First-principles data

* Li2FeInO4 (space group I-4m2): r2SCAN+U, with HSE06's ε∞ wavenumber of the highest vibrational mode at the Brillouin zone center with TO–LO splitting 709 cm^-1, static birefringence 0.957